{"formula": "HfSe2", "sg": "P63mc", "xc": "PBE+D3(BJ)", "G_VRH [GPa]": 21.98, "Young's modulus (Voigt–Reuss–Hill average) [GPa]": 54.74, "single-crystal elastic constant C11 [GPa]": 117.8, "single-crystal elastic constant C12 [GPa]": 24.66, "single-crystal elastic constant C13 [GPa]": 9.49}